Calculated properties

Y₂Pt₆B [No. 225] was studied in SevenNet-l3i5 (machine-learned potential) (remark: doubtful: the cell is unstable against strain in DFT), where its longitudinal acoustic velocity (polycrystalline average) equals 3.838 km s⁻¹, its vt (polycrystal) equals 1.439 km s⁻¹ and its θD^el equals 190.2 K.

MgY₃O [No. 221] was studied in DFT (r2SCAN), where its longitudinal acoustic velocity (polycrystalline average) equals 5.685 km s⁻¹, its vt (polycrystal) equals 3.444 km s⁻¹ and its θD^el equals 400.8 K.